crystal; case; theory; result
the second transition state in the aqueous cleavage of the Ga-N bond of Ga(OH)2(H2O)-NH2 (a cluster model of GaN) by HCl; "3 further explicit waters, etchant at 1 mol/L, its parts already together, a path on which the metal first binds the new group; at this point: Ga-N breaks"; B3LYP-D4/C-PCM; "Ga-N bond distance (bond to the leaving group) 3.019 Å; imaginary frequency magnitude 139 cm⁻¹"
gaseous Ga(NMe2)2(OH); -; PBE0-D3(BJ); "Ga-N bond distance, center to ligand 1.810 Å; Ga-O bond distance, center to ligand 1.786 Å; IAO atomic charge at the Ga centre 1.06 e; atoms-in-molecules (AIM) charge of the central Ga atom 1.73 e"
gaseous Ga(NMe2)3; name: tris(dimethylamido)gallium; ωB97X-D3(BJ); "central atom–ligand distance d(Ga–N) 1.824 Å; angle N-Ga-N 120 deg"
the first transition state in the aqueous cleavage of the Ga-N bond of GaCl2(H2O)-NH2 (a cluster model of GaN) by HCl; "3 further explicit waters, etchant at 1 mol/L, its parts already together, a path on which the metal first binds the new group; at this point: Ga-Cl forms"; B3LYP-D4/C-PCM; "Ga-N bond distance (bond to the leaving group) 1.979 Å; imaginary frequency magnitude 92 cm⁻¹; forming Ga–Cl bond distance 2.836 Å; angle of the bond being formed to the leaving-group bond 80 deg"